crystal, system, theory, remark, result
bare TiN(100), "C atom (bonded to 3 H and Si; one of 3 alike) of intact adsorbed SiMe3(OEt), coverage 0.86 per nm²", RPBE ΔSCF on r2SCAN+rVV10 geometries, not checked against measurements; the hole is probably overscreened in this small cell, "core-level C 1s binding-energy shift (relative to C bonded to 3 H and Si in gaseous SiMe3(OEt), after adding the adsorbate-free surface's work function) -1.50 eV"
hydroxylated α-Al2O3(0001) termination with 15.3 μ-OH/nm², "C atom (in C8H10O2Ru; bonded to 2 H, C and Ru; one of 2 alike) of the adsorbed product of the step Ru(dmbd)(CO)3 → Ru(dmbd)(CO)2* + CO (dmbd = 2,3-dimethylbutadiene), adsorbate coverage of 0.73 per nm²", r2SCAN ΔSCF on r2SCAN+rVV10 geometries, not checked against measurements; the product may have lower forms, "core-level C 1s binding-energy shift (relative to C bonded to 2 H, C and Ru in gaseous Ru(dmbd)(CO)3) -1.41 eV; initial-state part of the C 1s shift (relative to C bonded to 2 H, C and Ru in gaseous Ru(dmbd)(CO)3) -0.62 eV; final-state (screening) part of the C 1s shift (relative to C bonded to 2 H, C and Ru in gaseous Ru(dmbd)(CO)3) -0.79 eV"